Calculated properties

Task: estimate the r2SCAN+rVV10 result for CuFeVO₅ [C2/c].
Answer: max. AM spin splitting 0.44 eV, mean altermagnetic band splitting 0.075 eV and stabilization energy of the best altermagnetic state over the best non-altermagnetic state 27.9 meV per magnetic atom